{"compound": "rock salt cadmium monoxide", "system": "(001) in-plane biaxial strain of +0.8%", "observed": "unstrained CdO (halite, Fm-3m): density = 8.27 g/cm³ (calculated from molar volume)", "method": "r2SCAN", "density [g/cm³]": 8.120, "mean distance to the nearest neighbour [Å]": 2.334, "shortest distance from O to its first shell of neighbours [Å]": 2.334, "longest distance from O to its first shell of neighbours [Å]": 2.372, "strain normal to the (001) plane [%]": -0.798}
{"compound": "CuAgSb2", "space_group": "Amm2", "method": "r2SCAN", "density [g/cm³]": 7.300, "mean distance to the nearest neighbour [Å]": 2.703, "lattice constant a [Å]": 4.659, "lattice constant b [Å]": 4.771, "lattice constant c [Å]": 8.493, "mean distance from the Ag site to its 7 nearest neighbours [Å]": 2.767}
{"compound": "HgWO4", "space_group": "I41/a", "observed": "HgWO4 (monoclinic, C2/c): density = 9.212 g/cm³", "method": "HSE06", "density [g/cm³]": 9.421, "mean distance to the nearest neighbour [Å]": 1.890, "lattice constant a [Å]": 5.303, "lattice constant c [Å]": 11.24, "mean distance from the Hg site to its 8 nearest neighbours [Å]": 2.477}
{"compound": "TiVS3Se", "space_group": "P3m1", "method": "rVV10", "density [g/cm³]": 3.895, "mean distance to the nearest neighbour [Å]": 2.434, "lattice constant a [Å]": 3.398, "lattice constant c [Å]": 11.68, "mean distance from the Ti site to its 6 nearest neighbours [Å]": 2.435}
{"compound": "Ga5N2PSbAs", "space_group": "Cm", "method": "PBEsol", "density [g/cm³]": 5.671, "mean distance to the nearest neighbour [Å]": 2.150, "lattice constant a [Å]": 19.83, "lattice constant b [Å]": 3.608, "lattice constant c [Å]": 5.112, "β of the conventional cell [°]": 104.7}
{"compound": "Ti3Mg5", "space_group": "I4/mmm", "method": "r2SCAN", "density [g/cm³]": 2.795, "mean distance to the nearest neighbour [Å]": 2.933, "lattice constant a [Å]": 4.143, "lattice constant c [Å]": 18.36, "mean distance from the Ti site to its first shell of neighbours [Å]": 3.152}
{"compound": "KAlSe2O8", "space_group": "C2/m", "method": "r2SCAN", "density [g/cm³]": 3.430, "mean distance to the nearest neighbour [Å]": 1.752, "lattice constant a [Å]": 8.191, "lattice constant b [Å]": 5.285, "lattice constant c [Å]": 7.908, "β of the conventional cell [°]": 95.34}
{"compound": "AgInSn", "space_group": "R-3m", "method": "r2SCAN", "density [g/cm³]": 7.676, "mean distance to the nearest neighbour [Å]": 2.855, "lattice constant a [Å]": 4.543, "lattice constant c [Å]": 24.79, "mean distance from the In site to its 11 nearest neighbours [Å]": 3.242}
{"compound": "InAl2PBi2", "space_group": "P3m1", "method": "r2SCAN", "density [g/cm³]": 5.726, "mean distance to the nearest neighbour [Å]": 2.643, "lattice constant a [Å]": 4.361, "lattice constant c [Å]": 10.88, "mean distance from the Bi site to its 4 nearest neighbours [Å]": 2.753}
{"compound": "In4GeO8", "space_group": "C2/m", "method": "r2SCAN", "density [g/cm³]": 6.354, "mean distance to the nearest neighbour [Å]": 2.002, "lattice constant a [Å]": 12.96, "lattice constant b [Å]": 3.234, "lattice constant c [Å]": 10.18, "β of the conventional cell [°]": 126.1}
{"compound": "Sr8SbAs3", "space_group": "Amm2", "method": "r2SCAN", "density [g/cm³]": 4.243, "mean distance to the nearest neighbour [Å]": 3.217, "lattice constant a [Å]": 6.925, "lattice constant b [Å]": 6.923, "lattice constant c [Å]": 17.10, "mean distance from Sb to its 9 nearest neighbours [Å]": 3.461}
{"compound": "InGa2Sb3", "space_group": "C2/m", "method": "r2SCAN", "density [g/cm³]": 5.502, "mean distance to the nearest neighbour [Å]": 2.630, "lattice constant a [Å]": 14.81, "lattice constant b [Å]": 4.438, "lattice constant c [Å]": 12.60, "β of the conventional cell [°]": 115.5}
{"compound": "TiZrBa2S6", "space_group": "Fm-3m", "method": "r2SCAN", "density [g/cm³]": 4.218, "mean distance to the nearest neighbour [Å]": 2.632, "lattice constant a [Å]": 9.846, "mean distance from the S site to its 2 nearest neighbours [Å]": 2.461}
{"compound": "HgCdSe2", "space_group": "R3m", "method": "r2SCAN+rVV10", "density [g/cm³]": 6.586, "mean distance to the nearest neighbour [Å]": 2.576, "lattice constant a [Å]": 4.401, "lattice constant c [Å]": 21.24, "mean distance from the Cd site to its 4 nearest neighbours [Å]": 2.763}
{"compound": "calcium metatantalate", "space_group": "C2/m", "method": "PBEsol", "density [g/cm³]": 6.727, "mean distance to the nearest neighbour [Å]": 1.924, "lattice constant b [Å]": 3.812, "lattice constant c [Å]": 7.225, "β of the conventional cell [°]": 116.3, "mean distance from Ta to its 5 nearest neighbours [Å]": 1.971}
{"compound": "GaSc2Y2N5", "space_group": "Immm", "method": "HSE06", "density [g/cm³]": 5.470, "mean distance to the nearest neighbour [Å]": 2.253, "lattice constant a [Å]": 3.261, "lattice constant b [Å]": 4.662, "lattice constant c [Å]": 16.28, "mean distance from the Ga site to its 6 nearest neighbours [Å]": 2.287}